First-principles data

La3PAs2 (Immm), (010) surface, 12.1 Å film by BEEF-vdW -> ionization potential 3.99 eV